First-principles data

magnesium zinc oxide MgZn7O8 (space group P3m1, #156), Tl substitutional on Mg | r2SCAN, against HSE06's band edges | defect donor level below the conduction band edge: 0.78 eV | depth of the deepest CTL from the closest band edge: 0.78 eV
Cu6Sn5 intermetallic (space group C2/c, #15), (20-1) slab | DFT-r2SCAN | surface energy per unit area: 0.9 J m⁻²
TaMoC (space group C2/m) | DFT-r2SCAN | magnetic moment: 0.0 μ_B/atom
cubic SrMn7O12, neutral vacancy on the O sublattice, O-rich | DFT-r2SCAN | formation energy E_f: 3.8 eV
Ag3Hg2In3Te8 (space group P-4), neutral Ag vacancy | r2SCAN+rVV10 | ΔM_tot per vacancy: 0.00 μB
strontium zinc zirconium oxide SrZnZr7O16 (space group P1, #1) | r2SCAN0 | calculated E_gap: 6.0 eV
Sr3Ni3Ga4 (space group R3m) | DFT-r2SCAN | ΔEf: -0.5 eV/atom
lead titanium oxide Pb3TiO5 (space group P2_1, #4) | DFT-HSE06 | calculated direct gap Eg^dir: 3.81 eV
cubic LaAlO3 (space group Pm-3m, #221), (211) slab | DFT-r2SCAN | surface energy per unit area: 1.6 J m⁻²
Ag2SnSe3 (space group Cc), (021) surface | r2SCAN+rVV10 (remark: may be polar) | surface energy per unit area: 0.5 J m⁻²
thortveitite-type Sc2Ge2O7 | r2SCAN, without spin-orbit coupling, averaged at 300 K | ⟨mh*⟩: 6.56 mₑ
Ir3Ag7 intermetallic (space group Cmmm, #65) | DFT-r2SCAN | bulk elastic modulus: 136 GPa
neodymium palladium phosphide NdPdP (space group P6_3/mmc, #194), temperature: 1200 | PET-OMat, by classical dynamics at 300 K | linear thermal expansion coefficient at 300 K from molecular dynamics with a universal interatomic potential: 13.3 ppm/K
Ba2GeTe2Se2 (space group P2_1/m, #11) | r2SCAN+rVV10 | mass per unit volume: 5.32 g/cc | energy relative to the most stable decomposition products: -10 meV per atom | E_coh per atom: 4.14 eV/atom
BaSr7Zr8(BO3)16 (space group R-3) | r2SCAN0 | calculated E_gap: 7.7 eV
AgCuCdSnSe4 (space group I-4, #82) | DFT-r2SCAN | shear modulus of elasticity: 17 GPa | Young's modulus (Y): 46 GPa
Y4AlSe2 (space group I4/mmm) | DFT-r2SCAN | maximum local magnetic moment: 0.21 μB | saturation magnetisation μ_0M_s: 0.00 T | absolute value of the spin polarization at EF: 0.00 % | magnetic energy difference ΔE = E_other − EFM (lowest-energy other order): -30 meV per magnetic atom
sodium thallium antimonide Na2TlSb (space group Fm-3m, #225) | r2SCAN+rVV10 | Eb (hydrogenic donor): 0.1 meV | effective donor Bohr radius aD: 563.1 angstrom | static dielectric constant for point-charge screening: 156.3
scandium molybdenum oxide ScMoO4 (space group P2/c, #13) | r2SCAN+U | shear modulus of elasticity: 50 GPa | Young's modulus (Y): 131 GPa
Sr2Pt intermetallic (space group R-3m, #166), (0001) slab | r2SCAN+rVV10 | surface energy per unit area: 0.4 J m⁻²
SrLaMnNbO6 (space group Pc, #7), ion: H, by: interstitial, directions: 1 | a learned potential (on structures that it relaxed and DFT didn't) | lowest barrier to long-range interstitial H migration from a machine-learned interatomic potential: 0.633 eV
CsSbClF3 (space group Pbca, #61) | DFT-r2SCAN | calculated E_gap: 4.9 eV
Mg12Cd4Te15Se (space group R3m, #160) | HSEsol | calculated band-gap energy (incl. SOC): 2.36 eV | mass per unit volume: 4.31 g/cc | energy relative to the most stable decomposition products: 11 meV per atom
lanthanum tin oxide La3SnO2 (space group I4/mmm, #139), (001) slab | DFT-r2SCAN | surface energy per unit area: 0.8 J m⁻²